Computed values

orthorhombic NiLi2As2 in Cmcm by DFT (r2SCAN) -> mean density of states in a window of roughly ±0.2 eV centred on E_F 0.226 states/eV per atom